Simulation summary

formula & symmetry & method & bulk modulus [GPa] \\
\hline
TiCo6Ga & P4/mmm & r²SCAN & 184 \\
Hf2Mn5B4 & Fmmm & r²SCAN & 175 \\
ScMnCu$_4$Ga$_2$ & No. 123 & r²SCAN & 121 \\
ZrTa$_5$Mo$_6$ & No. 71 & r²SCAN & 222 \\
Y2NiSn6 & Cmmm & r²SCAN & 69 \\
Y12Fe6Sn & Im-3 & r²SCAN & 55 \\
Ti$_2$RhPd & No. 123 & r²SCAN & 181 \\
AgInSeS & No. 9 & r2SCAN+rVV10 & 52 \\
Zr$_3$MnIr$_2$ & No. 123 & r²SCAN & 145 \\
PrOs$_4$B$_4$ & No. 86 & r²SCAN & 270 \\
RbSmSe2 & R-3m & r2SCAN+rVV10 & 40 \\
Rb2CrCl4 & I4/mmm & r2SCAN+U+rVV10 & 25 \\